formula, symmetry, theory, remark, total magnetic moment per atom [μB per atom]
Cs24Pr8Sb15O45(BO3), P3m1, r2SCAN, 4f moments left out, 0.00
Sc6SiS5, C2/m, r2SCAN, -, 0.00
NaBeSb, P6_3/mmc, r2SCANh, -, 0.00
Sc2Zn2Al, Cmmm, r2SCAN, -, 0.00
Hf3SnC, Cmcm, r2SCAN, -, 0.00
ErZr3Ir2, Pmc2_1, r2SCAN, 4f moments left out, 0.00
Rb2KInCl6, Fm-3m, r2SCAN+rVV10, -, 0.00
Tb3Dy2Se6, C2/m, r2SCAN+rVV10, 4f moments left out, 0.00